At the G0W0@ωB97X-D3(BJ)//ωB97X-D3(BJ) level, gaseous AsH2Cl (name: chloroarsine) (remark: not checked against measurements) shows an E_B of occupied level 6 (numbered from the HOMO, degenerate levels grouped) of 20.5 eV and an E_B of occupied level 7 (numbered from the HOMO, degenerate levels grouped) of 25.4 eV.